Computed values

crystal; space group; system; method; calculated widest gap near the Fermi level [eV]; calculated gap between filled and empty levels [eV]
AlBeGaTe4; I-4; Ga_Al[0] defect, 35-atom simulation cell; r²SCAN0; 2.621; 2.621